DFT results

Q: What does HSE06 give for O_i near the interfaces of the Hf0.5Zr0.5O2/SiO2/Si(001) stack (1.5 Å into the amorphous SiO2 from interface 3, the second interface of SiO2 with Hf0.5Zr0.5O2, bonded to 1 O + 1 Si at charge 0, bonded to 2 Si at charge -2) (remark: one site in one model; this method missed its lab check)?
A: The isotropic 17O hyperfine splitting constant of the atom bearing the most spin density, in the -1 charge state is -72.9 MHz.

Q: What does r2SCAN+rVV10 with HSE06 band edges + a hydrogenic model with r2SCAN's band mass give for Li at the Al position in GaAlSb2 [P-4m2, no. 115] (ordered phase of the alloy, optimal growth conditions for incorporation, chemical potentials of -1.01 eV (Li) and -0.48 eV (Al) relative to their elemental references) (remark: not checked against measurements)?
A: The defect formation energy at the valence band maximum (q = 0) is 2.22 eV and the defect formation energy at the valence band maximum (q = -1) is 2.24 eV.

Q: What does LAK ΔSCF on r2SCAN geometries give for an O atom (of a hydroxyl; neighbours Zn at 1.97 Å (which has 4 O), Zn at 2.07 Å (4 O), In at 2.27 Å (5 O); H at 0.969 Å; 0.97 Å from the defect) at interstitial H (charge +1; as a hydroxyl; nearest metals Zn at 2.4 Å, Zn at 2.5 Å, Zn at 2.7 Å, In at 2.8 Å and Zn at 3.0 Å) in amorphous indium-zinc oxide (1:3 In:Zn) (remark: a learned potential made the glass; without the cell's charged background, about 0.2 eV higher per unit of positive charge)?
A: The XPS chemical shift ΔEb of the O 1s level relative to its mean in the defect-free film is 2.73 eV.

Q: What does optB88-vdW on rev-vdW-DF2 geometries give for an ordered monolayer of the phosphonic acid C10H6F17O3P (R-PO(OH)2 → RPO3H* + H*, R = 1H,1H,2H,2H-perfluorodecyl, H* on a surface anion) on uncoated AlN(10-10) substrate (Γ = 3.24 molecules nm⁻², 1/cell) (remark: this kind of calculation missed its lab check; such changes were mostly too negative; protons moved, so the layer isn't quite the equation's product)?
A: The work function shift relative to the uncoated surface, from the vacuum potential step in the absence of band bending is 2.67 eV.